PBEsol run on ordered Ge0.25Si0.75O2 (P-4, #81), As-for-O substitution (As_O) (next to 2 Si), 1 in 16 finished: total magnetization of the cell = 1 Bohr magnetons, maximum spin magnetic moment on a single atom = 0.317 Bohr magnetons
r²SCAN run on beta-TaNO (P21/c), P substituting for O, 1 in 8 finished: total magnetization of the cell = 0.999 Bohr magnetons, maximum spin magnetic moment on a single atom = 0.293 Bohr magnetons
PBEsol run on SiGe5N8 (Pm), neutral Ge vacancy (site 3 of 5), 28-atom cell (remark: doubtful: the cell isn't fully relaxed) finished: total magnetization of the cell = 3.722 Bohr magnetons, maximum spin magnetic moment on a single atom = 0.701 Bohr magnetons
PBEsol run on Cr1 Cu1 O1 S1 (Pm, #6), neutral Cr-site vacancy (V_Cr) (6-fold site), 32-atom cell (remark: doubtful: the moment doesn't fit the electron count, so bands are partly filled on this k-mesh) finished: total magnetization of the cell = 2.37 Bohr magnetons, maximum spin magnetic moment on a single atom = 2.666 Bohr magnetons
PBE run on ferroelectric LiTaO3, neutral Ta-site vacancy (V_Ta), 40-atom cell finished: total magnetization of the cell = 5 Bohr magnetons, maximum spin magnetic moment on a single atom = 0.821 Bohr magnetons
PBE+D3(BJ) run on Janus SnSSe (P3m1, #156), P-for-Se substitution (P_Se), under +0.75% of biaxial strain in the (0001) plane, 16.7% P (remark: doubtful) finished: total magnetization of the cell = 0.375 Bohr magnetons, maximum spin magnetic moment on a single atom = 0.084 Bohr magnetons
HSE03 run on Fe1 In2 S4 (I4_1/amd, #141), Se-for-S substitution (Se_S), 1 in 16 finished: total magnetization of the cell = 16 Bohr magnetons, maximum spin magnetic moment on a single atom = 3.359 Bohr magnetons
r²SCAN+D4 run on Bi1 Cl1 Te1 (P6_3mc, #186), neutral native Cl interstitial (Cl_i), under +1.6% of biaxial strain in the (0001) plane (on the ordered crystal's own axes), 24-atom cell (remark: doubtful: the moment doesn't fit the electron count, so bands are partly filled on this k-mesh) finished: total magnetization of the cell = 0.556 Bohr magnetons, maximum spin magnetic moment on a single atom = 0.086 Bohr magnetons
PBEsol run on La2Zr2O7 (Fd-3m), Ce substituting for La, 1 in 8 finished: total magnetization of the cell = 1 Bohr magnetons, maximum spin magnetic moment on a single atom = 0.916 Bohr magnetons
PBEsol run on ilmenite-type ZnGeO3 (R-3), In substituting for Ge, 1 in 8 finished: total magnetization of the cell = 1 Bohr magnetons, maximum spin magnetic moment on a single atom = 0.053 Bohr magnetons
r²SCAN run on CdAl2SO3 (R-3m), Ag substituting for Cd, 1 in 4 finished: total magnetization of the cell = 0.966 Bohr magnetons, maximum spin magnetic moment on a single atom = 0.238 Bohr magnetons
r²SCAN run on Ge3Si3N8 (Pm), neutral N vacancy (site 2 of 8), 28-atom cell finished: total magnetization of the cell = 1 Bohr magnetons, maximum spin magnetic moment on a single atom = 0.189 Bohr magnetons
PBEsol run on ordered ScGa0.5Al0.5O3 (R3, #146), neutral Al-site vacancy (V_Al), 40-atom cell finished: total magnetization of the cell = 3 Bohr magnetons, maximum spin magnetic moment on a single atom = 0.350 Bohr magnetons
PBEsol+D3(BJ) run on Al1 Cl3 (C2/m, #12), Zn-for-Al substitution (Zn_Al), under -1.5% of biaxial strain in the (001) plane, 25% Zn (remark: doubtful: the moment doesn't fit the electron count, so bands are partly filled on this k-mesh) finished: total magnetization of the cell = 0.868 Bohr magnetons, maximum spin magnetic moment on a single atom = 0.127 Bohr magnetons
LDA run on ordered Sc0.25Ga0.25Al0.5N (Pm, #6), neutral native N interstitial (N_i), 32-atom cell finished: total magnetization of the cell = 1 Bohr magnetons, maximum spin magnetic moment on a single atom = 0.408 Bohr magnetons
PBE+D3(BJ) run on ordered InTe0.25Se0.25S0.5 (P3m1, #156), Cl-for-S substitution (Cl_S) (site 2 of 2), 1 in 8 (remark: doubtful) finished: total magnetization of the cell = 0.112 Bohr magnetons, maximum spin magnetic moment on a single atom = 0.008 Bohr magnetons
revPBE run on Zr3N4 (Fd-3m), Al substituting for Zr (4-fold site), 16.7% Al finished: total magnetization of the cell = 0.952 Bohr magnetons, maximum spin magnetic moment on a single atom = 0.106 Bohr magnetons
PBEsol run on beta-Ge3N4 (P63/m), neutral Ge vacancy, 28-atom cell finished: total magnetization of the cell = 4 Bohr magnetons, maximum spin magnetic moment on a single atom = 0.724 Bohr magnetons
PBEsol run on chalcopyrite MgSiN2 (I-42d), neutral N vacancy, 32-atom cell finished: total magnetization of the cell = 0.968 Bohr magnetons, maximum spin magnetic moment on a single atom = 0.113 Bohr magnetons
HSE06 run on ordered Ge0.25Si0.75 (P3m1, #156), As-for-Si substitution (As_Si) (site 5 of 9), 1 in 27 (remark: doubtful) finished: total magnetization of the cell = 1 Bohr magnetons
revPBE+D3(BJ) run on ordered In0.25Ga0.75P (R3m, #160), neutral In-site vacancy (V_In), 32-atom cell (remark: doubtful: the moment doesn't fit the electron count, so bands are partly filled on this k-mesh) finished: total magnetization of the cell = 0.626 Bohr magnetons, maximum spin magnetic moment on a single atom = 0.333 Bohr magnetons
PBEsol+D3 run on Al2 Ga1 N3 (Cm, #8), Hg-for-Al substitution (Hg_Al) (site 4 of 4), 1 in 12 finished: total magnetization of the cell = 0.977 Bohr magnetons, maximum spin magnetic moment on a single atom = 0.234 Bohr magnetons
optB88-vdW run on O6 Sb2 W1 (P-1, #2), Cl-for-O substitution (Cl_O) (site 12 of 12), 1 in 24 (remark: doubtful) finished: total magnetization of the cell = 0.105 Bohr magnetons, maximum spin magnetic moment on a single atom = 0.027 Bohr magnetons
PBE+D4 run on gamma-GaSe (R3m, #160), neutral antisite Se on the Ga sublattice (Se_Ga) (site 2 of 2), under -1% of biaxial strain in the (0001) plane, 28-atom cell finished: total magnetization of the cell = 1.064 Bohr magnetons, maximum spin magnetic moment on a single atom = 0.249 Bohr magnetons